{"compound": "a-In-Ga-O (cation ratio In:Ga = 1:2)", "system": "12 O atoms (those within 4 Å of the defect) at an O vacancy (charge +2; the missing O was bonded to 2 In and 2 Ga; nearest metals In at 2.0 Å, Ga at 2.3 Å, Ga at 2.4 Å, In at 2.5 Å and In at 3.5 Å)", "method": "DFT (r2SCAN)", "remark": "not checked against measurements; a learned potential made the glass; without the cell's charged background, about 0.2 eV higher per unit of positive charge", "mean initial-state O 1s binding-energy shift (relative to the same atoms without the defect) [eV]": 0.15}
{"compound": "amorphous 3:2:1 indium-gallium-zinc oxide", "system": "102 O atoms, defect-free, quenched sample 5", "method": "DFT (r2SCAN)", "remark": "not checked against measurements; a learned potential made the glass", "mean initial-state O 1s binding-energy shift (of the 4 bonded to 2 Ga and 1 Zn, relative to the mean of all) [eV]": 0.25, "mean initial-state O 1s binding-energy shift (of the 18 bonded to 2 In and 1 Ga, relative to the mean of all) [eV]": -0.16, "mean initial-state O 1s binding-energy shift (of the 6 bonded to 2 In and 2 Ga, relative to the mean of all) [eV]": 0.20, "mean initial-state O 1s binding-energy shift (of the 12 bonded to 2 In, 1 Ga and 1 Zn, relative to the mean of all) [eV]": 0.08, "mean initial-state O 1s binding-energy shift (of the 5 bonded to 2 In and 2 Zn, relative to the mean of all) [eV]": -0.06, "mean initial-state O 1s binding-energy shift (of the 6 bonded to 3 In, relative to the mean of all) [eV]": -0.21}